First-principles data

a free-standing (001) film of 3 cation layers cut from tetragonal (P42/nmc) ZrO2, indexed on a 3.6 × 3.6 × 5.2 Å cell, bare | one-shot HSE06 on r2SCAN+rVV10 orbitals and geometries (remark: this method missed its lab check; the k-mesh can miss a band edge) | ionization energy from the bulk VBM averaged over both surfaces 8.62 eV
nickel monosilicide (space group Pnma), slip along [001] on the (010) plane, 1.67 Å gap between the atomic planes sheared past each other, unit cell with b < a < c | LDA on r2SCAN geometries (remark: not checked against measurements) | γus (normal relaxation only) 2017 mJ/m²
reaction cyclo[C(CCH2)CHCHCHCH]* → cyclo[C(C)CHCHCHCH]* + CH2* on Ni-terminated δ-Ni2Si(100) (axes b < a < c) | harmonic transition-state theory on optB88-vdW//rev-vdW-DF2 (remark: the same calculation in rev-vdW-DF2 missed its lab check on barriers) | lg(k_fwd/s⁻¹) at 200 °C -1.1 | lg(k_fwd/s⁻¹) at 300 °C 1.3 | lg(k_fwd/s⁻¹) at 400 °C 3.0 | log10 of the reverse rate constant in s⁻¹ at 300 °C, per site at unit coverages 8.1 | log10 of the reactive sticking coefficient at 300 °C 0.0
OH-terminated α-Al2O3(0001) with a bridging OH density of 15.3 nm⁻², ordered monolayer of the aminosilane C10H17NSi (O-H* + R-SiMe2(NMe2) → O-SiMe2R* + HNMe2, R = phenyl) | r2SCAN+rVV10 on rev-vdW-DF2 geometries (remark: this kind of calculation missed its lab check; at one density or more, includes a rearrangement of the surface) | molecular areal density of lowest energy per molecule (candidates 2.04, 2.56 and 3.41) 2.04 molecules/nm²
interstitially B-doped Σ5 (210)[001] symmetric tilt GB in CsCl-type NiAl, GB solute coverage = 2.73 atoms nm⁻² | r2SCAN + Landauer transport (remark: this method missed its lab check on pure metals' clean boundaries; may not be converged) | excess specific resistance relative to the clean boundary 0.078 fΩ m² | RA 0.895 fΩ m² | ⟨R⟩, average electron reflection probability 47.7 % | G/A (Landauer) 0.5327 ×10¹⁵ S/m²
vacant Ga site holding 3 added H near the interface between amorphous Al2O3 and the amorphous InGa3Zn2O8 beneath it, distance from interface 1 into the amorphous InGa3Zn2O8: 2.2 Å | HSE06 hybrid DFT (remark: one site in one model; includes a wider rearrangement of the stack; not checked against measurements) | energy released on binding 3 free H atoms at constant charge +2 13.75 eV | energy released on binding 3 free H atoms at constant charge +1 12.72 eV | energy released on binding 3 free H atoms at constant charge 0 13.24 eV | energy required to remove 3 H as free atoms, with EF at the VBM of amorphous InGa3Zn2O8 14.82 eV | total binding energy with respect to 3 isolated H atoms (positive = stable), Fermi level at the middle of the a-InGa3Zn2O8 band gap 13.24 eV
a 6-atom Ag cluster on Ti(0001), lowest form found, unreacted with the surface | RPBE (remark: the same calculation in r2SCAN+rVV10 missed its lab check; a larger cell may hold a lower, longer shape; the slab's magnetism may be an artefact) | energy gain per atom on clustering of isolated adatoms (positive if clustering is favourable) 0.06 eV | dissociation energy for loss of one atom as an isolated adatom 0.11 eV | energy per atom relative to the bulk metal -0.45 eV | E_bind per atom, free-atom reference (positive = stable) 2.47 eV | dissociation energy into adsorbed 4-atom and 2-atom clusters 0.10 eV | dissociation energy into adsorbed 3-atom and 3-atom clusters 0.03 eV
Ca2SnGe2 (space group P4/mbm), r2SCAN-relaxed structure | PBEsol + Boltzmann transport with a constant relaxation time (remark: the same calculation in r2SCAN missed its lab check on Hall coefficients for a constant mean free path) | ordinary Hall coefficient for B ∥ a and ωcτ ≪ 1 at 295 K (RH < 0 for electrons) -0.823 ×10⁻¹⁰ m³/C | initial slope dρ_H/dB of the ordinary Hall resistivity at 295 K for B ∥ c (negative if electron-like) 6.33 ×10⁻¹⁰ m³/C | direction-averaged ordinary low-field Hall coefficient RH at 295 K (negative for electrons) 1.56 ×10⁻¹⁰ m³/C
reaction Mo((CH3)3CN)(N(CH3)2)2* → Mo((CH3)3CN)(N(CH3)2)* + N(CH3)2* on Mo(110) | harmonic transition-state theory on RPBE//rev-vdW-DF2 | lg(k_fwd/s⁻¹) at 200 °C 3.5 | lg(k_fwd/s⁻¹) at 300 °C 5.2 | lg(k_fwd/s⁻¹) at 400 °C 6.3 | log10 of the reverse rate constant in s⁻¹ at 300 °C, per site at unit coverages 2.8
gas-phase reaction Fe(mmp)3 → Fe(mmp)2 + mmp, mmp: 1-methoxy-2-methyl-2-propoxo | ωB97M-V//PBE0-D3(BJ) (remark: not checked against measurements) | bond dissociation enthalpy at 298 K 257.4 kJ/mol | free energy change ΔG for the reaction at 298 K, 1 bar 192 kJ/mol | free energy change ΔG for the reaction at 500 K, 1 bar 145 kJ/mol | free energy change ΔG for the reaction at 700 K, 1 bar 99 kJ/mol
interstitial oxygen in amorphous indium gallium zinc oxide (In:Ga:Zn = 1:4:1) | DD-PBE0 (remark: a learned potential made the glass; not checked against measurements, and a related check on crystals missed) | spread (1σ) of the 0/-2 defect transition level over sites 0.26 eV | standard deviation over sites of the (0/-2) transition level above the valence band maximum 0.33 eV
bixbyite In2O3 (space group Ia-3), interstitial B, charge +3, no free-carrier scattering | HSE06 (partly with r2SCAN force constants) + T-matrix and Boltzmann transport (remark: the same calculation in r2SCAN missed its lab check on dopants that give free carriers; the defect's scattering is probably a little low) | defect concentration nd that lowers κL by 10% at 300 K 2.5e+19 cm⁻³ | defect concentration nd that lowers κL by 50% at 300 K 4.6e+20 cm⁻³
L21 Ni2ScAl, r2SCAN-relaxed structure | PBEsol + Boltzmann transport with a constant mean free path (remark: the same calculation in r2SCAN missed its lab check) | 1/(e·abs(mean RH)) at 295 K 4.91 ×10²² cm⁻³ | Hall mobility at 295 K divided by the mean free path in nm 1.42 cm²/(V s)
D022 HfGa3 (space group I4/mmm) | r2SCAN + spin-orbit coupling + Boltzmann transport (remark: the same calculation in r2SCAN missed its lab check) | ρa(673 K), phonon-limited 26.4 uOhm cm | phonon-limited electrical resistivity along c at 673 K 29.4 uOhm cm | average electrical resistivity over crystal directions at 673 K, phonon scattering only 27.3 uOhm cm
Ge(001)-2x1:Cl, reaction P(SiH3)3(g) + Cl* → P(SiH3)2* + SiH3Cl(g) (exchange with a surface group; the two bonds swap partners) at a surface Ge atom, cell cross-section 2.56 nm² parallel to the surface | HSE06-D3(BJ)//r2SCAN+rVV10 (remark: not checked against measurements) | adsorption energy before reaction (negative if bound) -0.52 eV | energy of reaction between isolated reactants and isolated products -0.55 eV | ΔE_rxn from the separated reactants to the adsorbed products, prior to desorption -0.71 eV | ΔE_des of the gaseous product 0.16 eV
clean TiN(100), reaction [C2H6N]* + Ru(EtCp)(dmpd) → dmpd* + [C2H6N]Ru(EtCp) (Ru(EtCp)(dmpd) = (2,4-dimethylpentadienyl)(ethylcyclopentadienyl)ruthenium) at a full inhibitor layer of bis(dimethylamino)dimethylsilane (bound by SiMe2(NMe2)2 → SiC4H12N* + C2H6N*; 1.1 per nm²), surface cell area 1.78 nm², p = 10 Pa | transition-state theory on rev-vdW-DF2//r2SCAN+rVV10 (remark: not checked against measurements; a higher saddle may lie on the way; a structure isn't fully relaxed; an upper limit; from a constrained structure, not a true saddle; its electronic state is in doubt; the true top may be higher; with estimated vibrations) | Arrhenius activation energy of the reaction from the adsorbed state at 250 °C 3.89 eV | log10 of the surface reaction rate constant relative to the adsorbed state, k in s⁻¹, T = 250 °C -23.9